Simulation summary

binary-encounter-Bethe (BEB) theory on G0W0 levels//ωB97X-D3(BJ) gives gaseous GeF(hmds) (name: (bis(trimethylsilyl)amido)fluorogermanium) (remark: not checked against measurements) an electron energy at the peak of the ionisation cross section of 72 eV.